Simulation summary

TiMnRuIr (F-43m)
functional: r2SCAN+rVV10
volume: 14.1 Å³/atom